Computed values

According to PBEsol on HSE06 geometries, Co_Ge in Ge-I (at the measured lattice, charge -1, spin 1, about C3v symmetry, nucleus: Ge with 4 Ge at 2.44 to 2.46 Å, 3.98 Å from the atom with the most spin, mean of 6 alike) (remark: a mean over unlike nuclei or directions; sensitive to the k-mesh; the isotropic part lacks core polarization) has an isotropic ⁷³Ge hyperfine constant of -7.90 MHz and an anisotropic ⁷³Ge hyperfine coupling constant b (A∥ = a + 2b) of -0.50 MHz. At the HSE06 level, Ag_Si in zincblende SiGe (an ordered alloy, charge -1, spin 1, about C3v symmetry, nucleus: Ge with 3 Si at 2.36 to 2.37 Å and 1 Ag at 2.44 Å, 2.44 Å from the atom with the most spin) (remark: the ground state is unsure; rough, as it's sensitive to the k-mesh; the isotropic part lacks core polarization) shows an isotropic ⁷³Ge hyperfine constant of 6.62 MHz and an anisotropic ⁷³Ge hyperfine coupling constant b (A∥ = a + 2b) of 0.17 MHz.